DFT results

compound	system	method	remark	result
gaseous WHEt5	name: pentaethylhydridotungsten	B2GP-PLYP-D3(BJ)//ωB97X-D3(BJ)	not checked against measurements; an electronic state is unsure	vertical ionisation energy (VIE) 8.49 eV
gaseous Ti(OMe)4(NHMe2)	name: (dimethylamine)tetramethoxotitanium	ωB97M-V//ωB97X-D3(BJ)	not checked against measurements	vertical ionisation energy (VIE) 9.20 eV; adiabatic electron affinity E_ea 0.51 eV; vertical electron detachment energy of the anion 1.18 eV